Calculated properties

Within PET-OMAD-S (machine-learned potential), Rb4O8ICl3 in Imm2, orthorhombic (uniaxial [010] strain of +1%) is found to have a cell volume per atom of 20.4 Å3/atom. Within r2SCAN, Cr3CP in Cmcm, orthorhombic (spin polarization neglected) is found to have a cell volume per atom of 10.4 Å3/atom.